First-principles data

crystal, system, functional, remark, result
amorphous SiO2 surface with an OH density of 4.1 nm⁻², "reaction O-H* + O-AlCl2* → (O)2AlCl* + HCl (later ligand exchange; following O-H* + AlCl3 → O-AlCl2* + HCl; the grafted Al is bonded to one O and one OH of the surface), A = 1.45 nm² per surface cell", RPBE//r²SCAN+rVV10, r2SCAN+rVV10 missed its lab check on barriers; one patch of a glass that a learned potential made; other bonds change too, "reverse barrier (from the adsorbed products) 0.31 eV; overall barrier (largest rise from any state to a later one, desorption included) 1.41 eV"
"Si0.75Ge0.25(001)-(2×1) with H background coverage around the reaction site, fully strained to Si (−1.0%)", "reaction Ge2H6(g) → GeH3* + GeH3* (dissociative adsorption) at the two atoms of one dimer (bare Ge and bare Ge), A = 2.36 nm² per surface cell", HSE06-D3(BJ)//r²SCAN+rVV10 with a ωB97M-V cluster correction, r2SCAN+rVV10 missed its lab check on barriers; one random arrangement of the alloy; other bonds change too; the product isn't quite the equation's, reverse barrier 1.34 eV
"NH2/NH-terminated a-Si3N4 (4.3 NH2 nm⁻², 4.3 NH nm⁻²)", "etch step (*N)SiF3 + HF(g) + NH3(g) → *NH + NH3(g) + SiF4(g) (HF breaking the last Si-N back bond, with NH3 as the proton's relay; once the site has reacted with 2 HF; the site also has a dative bond to *NH2), initial d(Si–F) = 1.61, 1.61 and 1.63 Å, d(Si–N) = 1.73 and 2.15 Å at the reacting Si, 1.73 Å bond cleaved, 1.16 nm² supercell", HSE06-D3(BJ)//r²SCAN+rVV10, "r2SCAN+rVV10 missed its lab check on barriers; a higher saddle may lie on the way; its edge-sharing tetrahedra may be unusually reactive; one patch of a glass that a learned potential made; one site of one small amorphous model; the by-product is still bonded; the surface is metastable, as it has a lower form", reverse barrier (from the adsorbed products) 1.15 eV
an O vacancy near the interface of SiO2 on Si0.75Ge0.25(001) strained to Si, "0.9 Å into the Si0.75Ge0.25 from interface 1, total charge 0, reaction: Si-Si + HF → Si-F + H-Si", DFT-HSE06, one path at one site in one model; not checked against measurements, reverse barrier 2.38 eV
hydrogen-passivated silicon (110) surface outside the reaction site, "reaction Ge2H6(g) → GeH3* + GeH3* (dissociative adsorption) at two bonded surface atoms (bare Ge and bare Ge), A = 1.25 nm² per surface cell", rev-vdW-DF2//r²SCAN+rVV10, r2SCAN+rVV10 missed its lab check on barriers; other bonds change too; the product isn't quite the equation's, reverse barrier 0.73 eV
a regular O atom near the interface of amorphous HfO2 on amorphous InGa3Zn2O8, "0.7 Å into the amorphous InGa3Zn2O8 from interface 2, total charge +1, reaction: O-H → H on another O, sought towards the channel's middle", DFT-HSE06, one path at one site in one model; an end point may not be fully relaxed; may include a change elsewhere in the stack; the products have a lower arrangement; not checked against measurements, reverse barrier 0.23 eV; reaction energy (final less initial state) -0.11 eV
dimer-reconstructed Si(100)-(2×1) surface with each dimer atom capped by one H, "etch step (*Si)2(*SiH)SiH + HF(g) + NH3(g) → (*Si)2(*SiH)SiF + H2(g) + NH3(g) (HF replacing H, with NH3 as the proton's relay), surface area of 1.18 nm² per cell", ωB97M-V//r²SCAN+rVV10, r2SCAN+rVV10 missed its lab check on barriers; a barrierless path may exist; a higher saddle may lie on the way; the saddle covers only a later part of the step; the saddle covers only part of the step, reverse barrier (from the adsorbed products) 1.29 eV
a C dangling bond (backed by three Si) near the interface of SiO2 on the polar faces of 4H-SiC, "0.8 Å into the 4H-SiC from interface 2, the C face, (000-1), of 4H-SiC against SiO2, total charge 0, reaction: C• + H2O → C-OH + H", RPBE, "one path at one site in one model; the released atom ends up bonded, not free; an end point may not be fully relaxed; not checked against measurements", reverse barrier 0.82 eV
non-defect O atom near the interface of a-InGaZnO4 with an a-SiO2 overlayer (interface model 2), "6.4 Å into the amorphous InGaZnO4 from interface 2, total charge +1, reaction: O-H → H on another O, sought towards the channel's middle", HISS, one path at one site in one model; may include a change elsewhere in the stack; the products have a lower arrangement; not checked against measurements, reverse barrier 0.68 eV; reaction energy (final less initial state) -0.47 eV
oxygen atom at a regular site near the amorphous HfO2/amorphous InGaZn4O7 interface, "2.9 Å into the amorphous InGaZn4O7 from interface 2, total charge +1, reaction: O-H → H on another O, sought towards the channel's middle", DFT-HSE06, one path at one site in one model; not checked against measurements, reverse barrier 0.16 eV
bare rutile TiO2(110), "ligand transfer O* + CCl4 → O-CCl3* + Cl*, which hands Cl to a top Ti atom (originally bonded to 5 O), 1.15 nm² cell", RPBE//r²SCAN+rVV10, not checked against measurements; other bonds change too; sensitive to the slab's thickness; the saddle may be that of another motion, reverse barrier 2.77 eV
surface-fluorinated monoclinic HfO2(-111) (F coverage: 18.3 atoms/nm²), "etch step *HfF5 + HCl(g) → *HfF5-Cl + H (on 1 F) (HCl splitting its H-Cl bond), surface area of 1.31 nm² per cell", rev-vdW-DF2//r²SCAN+rVV10, "not checked against measurements; other bonds change too; the product isn't quite the equation's; the surface is metastable, as it has a lower form", reverse barrier 0.48 eV
clean MgO(100) surface, "etch step COF2(g) → COF (on 1 Mg and 1 O) + F (on 2 Mg) (COF2 breaking its C-F bond), simulation cell of 1.41 nm²", rev-vdW-DF2//r²SCAN+rVV10, not checked against measurements; a lower path may exist; the path starts from an adduct; the product is barely a minimum; the saddle covers only a later part of the step; the saddle covers only part of the step; the saddle may be that of another motion, reverse barrier 0.01 eV
O vacancy near the o-Hf0.5Zr0.5O2(100)/a-SiO2 interface, "5.0 Å into the amorphous SiO2 from interface 1, total charge 0, reaction: Si-Si + a free H atom → Si• + H-Si, or a bridge of H", r²SCAN+rVV10, one path at one site in one model; may include a change elsewhere in the stack; not checked against measurements, reverse barrier 1.53 eV
"dangling bond on a Ge atom back-bonded to two Ge and one Si, near the interface between SiO2 and unstrained Si0.25Ge0.75(001)", "0.5 Å into the Si0.25Ge0.75 from interface 2, total charge 0, reaction: Ge• + H2 → Ge-H + H", LC-ωPBE, "one path at one site in one model; the released atom ends up bonded, not free; the same calculation in HSE06 missed its lab check", reverse barrier 1.53 eV
N DB with three Ga back bonds near the Si3N4/(1-100) GaN interface, "1.0 Å into the GaN from interface 2, total charge 0, reaction: N• + H2 → N-H + H", RPBE, "one path at one site in one model; a doubtful saddle; no saddle lies above both ends; more than one step, with one saddle converged; not checked against measurements", reverse barrier 0.86 eV
H-passivated Si(001)-(2×1) with one P atom immediately below the reaction site, "reaction GeH4(g) + H* → GeH3* + H2(g) (exchange with a surface group; the molecule's Ge atom gives one of its own H atoms to the leaving group, and takes the surface's) at a surface Si atom, A = 2.36 nm² per surface cell", r²SCAN+rVV10, not checked against measurements; other bonds change too; the product isn't quite the equation's; the saddle covers only part of the step, reverse barrier (from the adsorbed products) 0.88 eV
O vacancy near the amorphous Al2O3/β-Ga2O3(-201) interface, "5.0 Å into the amorphous Al2O3 from interface 1, total charge +1, reaction: H in the O vacancy → the vacancy + H on a nearby anion", DFT-HSE06, one path at one site in one model; not checked against measurements, reverse barrier 0.65 eV
Ga3≡N• dangling bond near the Si3N4/polar Al0.25Ga0.75N interfaces, "0.9 Å into the Al0.25Ga0.75N from interface 2, the N face, (000-1), of Al0.25Ga0.75N against Si3N4, total charge 0, reaction: N-H + H′2 → N-H′ + HH′", DFT-r2SCAN, "one path at one site in one model; an end point may not be fully relaxed; more than one step, with one saddle converged; the path dips below its end; not checked against measurements", reverse barrier 0.86 eV
O monovacancy near the interface of ZnO(11-20) capped with amorphous Al2O3, "5.5 Å into the ZnO from interface 1, total charge +1, reaction: H in the O vacancy → the vacancy + H on a nearby anion", DFT-HSE06, one path at one site in one model; the products have a lower arrangement; not checked against measurements, reverse barrier 1.09 eV; reaction energy (final less initial state) 0.91 eV
a regular Zn-O bond near the interface of amorphous Al2O3 on amorphous InGaZn4O7, "0.2 Å into the amorphous Al2O3 from interface 1, total charge 0, reaction: among the atoms of Zn-O + HF, a step that breaks Zn-O, O-H, O-Al, Al-O, Al-O, Al-O, Al-O and F-H and forms Ga-O, O-Al, O-Al, O-Al, Al-O, Al-F, Al-O, Al-O, Al-O, Al-F, Al-O and O-H", RPBE, "one path at one site in one model; a more direct path may be much lower; an end point may not be fully relaxed; more than one step, with one saddle converged; the products have a lower arrangement; not checked against measurements", reverse barrier 0.71 eV
pristine TiO2-terminated (001) facet of SrTiO3 in its tetragonal phase, "etch step *TiF2 + HF(g) → *TiF2-F + H (on 1 O) (HF splitting its H-F bond; once the site has reacted with 2 HF), surface area of 1.21 nm² per cell", rev-vdW-DF2//r²SCAN+rVV10, not checked against measurements; a barrierless path may exist; a lower path may exist; other bonds change too; the product isn't quite the equation's; the reference surface relaxed to a lower form, reverse barrier 1.40 eV
otherwise H-covered 4H-SiC(000-1) with bilayer steps, "reaction GeH4(g) → GeH3* + H* (dissociative adsorption) at two neighbouring atoms of a step's edge (bare Si and bare Si), 2.62 nm² cell", r²SCAN+rVV10, this method missed its lab check on barriers; a barrierless path may exist; a spin crossing wasn't calculated; its electronic state is in doubt, reverse barrier 2.91 eV
"Si DB (back bonds: 2 Ge, 1 Si) near the HfO2/SiO2/Si0.75Ge0.25(001) interface (Si0.75Ge0.25 pseudomorphic to Si)", "0.6 Å into the Si0.75Ge0.25 from interface 4, the lower (001) face of Si0.75Ge0.25 against SiO2, total charge +1, reaction: Si-H + H on an anion → bare Si + H2", DFT-HSE06, one path at one site in one model; an end point may not be fully relaxed; the path dips below its end; this method missed its lab check, reverse barrier 0.50 eV; reaction energy (final less initial state) -0.03 eV
oxygen vacancy near the Si4O5N2/Si(001) interface, "4.7 Å into the amorphous Si4O5N2 from interface 1, total charge 0, reaction: among the atoms of Si-Si + a free H atom, a step that forms Si-H", LC-ωPBE, one path at one site in one model; a more direct path may be much lower; a doubtful saddle; no saddle lies above both ends; not checked against measurements, reverse barrier 3.44 eV
regular O atom near the interface of amorphous Al2O3 on bixbyite In2O3(001), "5.1 Å into the amorphous Al2O3 from interface 2, total charge +1, reaction: O-H → H on another O, sought towards the channel's middle", HISS, one path at one site in one model; not checked against measurements, reverse barrier 0.42 eV